ZnAgPtPd (100) (P4mm), terminated by a half-occupied layer of PdPt, with AgZn beneath / r²SCAN / azimuthally averaged tensile surface stress 1.6 N/m
epsilon-Fe$_{2}$N (11-21), terminated by a half-occupied layer of N, with 3 Fe beneath / r²SCAN / azimuthally averaged tensile surface stress 2.2 N/m
monoclinic SnK$_{2}$Cl$_{6}$ (011), KCl-terminated, with 4 Cl beneath / r²SCAN+rVV10 / azimuthally averaged tensile surface stress 0.0 N/m
GaInMnF$_{6}$ (0001) (P312), terminated by a half-occupied layer of In, with 3 F beneath / r²SCAN+U / azimuthally averaged tensile surface stress 0.2 N/m